First-principles data

formula	symmetry	method	remark	result
Sc4Fe3Ru	Im-3m, #229	r²SCAN	doubtful	highest Γ-point phonon frequency of the simulation cell 253.8 cm-1; ΔH_mix relative to ScFe (Pm-3m) and ScRu (Pm-3m) 3.443 meV/atom
BaYLi2	P4/mmm, #123	SevenNet-l3i5 (machine-learned potential)	-	highest Γ-point phonon frequency of the simulation cell 253.5 cm-1
MgHfIrIn	F-43m, #216	r²SCAN	-	highest Γ-point phonon frequency of the simulation cell 303.7 cm-1
AgCd2GaSe2S2	Fmm2, #42	r²SCAN	-	highest Γ-point phonon frequency of the simulation cell 322.3 cm-1; ΔH_mix relative to AgCd2GaS4 (I-42m) and AgCd2GaSe4 (I-42m) 5.336 meV/atom
TiNb3Co4Ni2Al2	Cm	SevenNet-l3i5 (machine-learned potential)	-	highest Γ-point phonon frequency of the simulation cell 382.8 cm-1
LaMoN3	P21/m	HSE	-	highest Γ-point phonon frequency of the simulation cell 973.0 cm-1
tetragonal BaPbO3	-	optPBE-vdW	-	highest Γ-point phonon frequency of the simulation cell 556.1 cm-1
Cd3In3P3Se2S	Cm, #8	GGA-PBEsol	-	highest Γ-point phonon frequency of the simulation cell 338.8 cm-1; ΔH_mix relative to CdInPS (R3m) and CdInPSe (R3m) -0.150 meV/atom
SiGe	P21	r²SCAN	-	highest Γ-point phonon frequency of the simulation cell 472.2 cm-1; mixing energy relative to Ge and Si in the P43212 structure 23.47 meV/atom
KGaGeSe3S	P1	HISS	-	highest Γ-point phonon frequency of the simulation cell 400.2 cm-1; ΔH_mix relative to KGaGeS4 (I-4) and KGaGeSe4 (I-4) 2.614 meV/atom
RbNaPtC2	P3m1, #156	GGA-PBEsol	-	highest Γ-point phonon frequency of the simulation cell 1801 cm-1
ordered Mg0.5Cd0.5Se	I41/amd, #141	HSE	-	highest Γ-point phonon frequency of the simulation cell 214.3 cm-1
Sn2Sb2Te5	Cm	GGA-PBEsol	doubtful: differences from other cells or methods may come from unequal k-meshes, smearings or other settings	highest Γ-point phonon frequency of the simulation cell 124.9 cm-1
BaMgCdSb2	F222, #22	r²SCAN	-	highest Γ-point phonon frequency of the simulation cell 236.6 cm-1; ΔH_mix relative to BaMg2Sb2 (I4/mmm) and BaCd2Sb2 (I4/mmm) -10.83 meV/atom
InAlSeS	P3m1, #156	PET-MAD-S 1.6+D3(BJ) (machine-learned potential)	-	highest Γ-point phonon frequency of the simulation cell 385.8 cm-1
Cd3S2Se	C2, #5	rVV10	-	highest Γ-point phonon frequency of the simulation cell 277.3 cm-1
Y6WO12	R-3, #148	PET-MAD-S 1.6 (machine-learned potential)	-	highest Γ-point phonon frequency of the simulation cell 784.1 cm-1
diamond cubic Si	-	GGA-PBEsol	-	highest Γ-point phonon frequency of the simulation cell 508.4 cm-1
RbCrS2	R3m, #160	HSE	-	highest Γ-point phonon frequency of the simulation cell 346.0 cm-1; largest atomic spin magnetic moment 3.053 μ_B
SrPb2SiCl2	C2/m	LDA	-	highest Γ-point phonon frequency of the simulation cell 326.1 cm-1
AuGaSe2	I-42d, #122	GGA-PBEsol	-	highest Γ-point phonon frequency of the simulation cell 232.7 cm-1
Sr2MnMgO2Se2	Cm, #8	HSE	-	highest Γ-point phonon frequency of the simulation cell 648.4 cm-1; largest atomic spin magnetic moment 4.036 μ_B
Zn2VO4	Fd-3m, #227	r²SCAN	doubtful: the run may have ended in a false, metastable or unconverged electronic or spin state	highest Γ-point phonon frequency of the simulation cell 738.5 cm-1
La3Au3SbP2H3	R3	HSEsol	-	highest Γ-point phonon frequency of the simulation cell 1253 cm-1